First-principles data

compound; symmetry; case; measured; method; remark; result
4H-SiC; -; H at an interstitial site paired with a vacancy on the C sublattice, on the hexagonal site of C, net spin 0 μB at charge +3 and 1 μB at charge +2, in a metastable form at charge +3; -; HISS; "one charge is never the lowest (negative U); this method missed its lab check"; "(2+/3+) level relative to the valence band maximum 1.18 eV; (2+/3+) level's depth below the conduction band minimum 2.50 eV"
ordered Mg0.25Zn0.75Se; P-43m, cubic; substitutional I on the Se site, an ordered alloy; -; r2SCAN with HSE06 band edges + a hydrogenic model with r2SCAN's band mass; "the host's gap may be too narrow; this method missed its lab check"; "(0/+) level relative to the valence band maximum 2.61 eV; (0/+) level's depth below the conduction band minimum 0.03 eV"
HfZrO4; Pc; La on Zr's site next to a vacancy of O, an ordered alloy, in its lowest form at each charge; -; HSE06 hybrid DFT; not checked against measurements; "(−/0) level relative to the valence band maximum 4.57 eV; pressure coefficient of the energy separation from the VBM up to the (0/-1) level 6 meV/GPa; pressure coefficient of the (0/-1) transition level relative to the conduction band, as depth below the CBM 5 meV/GPa"
h-BN; P63/mmc; Be on B's site, net spin 1 μB at charge 0 and 0 μB at charge -1; "BN (cubic, F-43m): defect level above the valence band 0.23 eV (for Be, acceptor, activation energy); BN (zinc blende, F-43m): defect level above the valence band 0.3 eV (for Be, acceptor, activation energy, electrical measurements)"; HISS; this method missed its lab check; "(−/0) level relative to the valence band maximum 1.03 eV; (−/0) level's depth below the conduction band minimum 5.23 eV"
corundum (Al2O3); -; H at an interstitial site paired with substitutional Zn on the Al site, net spin 1 μB at charge +1 and 0 μB at charge 0; -; HSE06 hybrid DFT; -; "(0/+) level relative to the valence band maximum 0.56 eV; (0/+) level's depth below the conduction band minimum 7.55 eV"